{"compound": "La4CuMn3O12", "space_group": "P-1", "method": "HSE06 hybrid DFT", "theoretical band-gap energy [eV]": 0.00}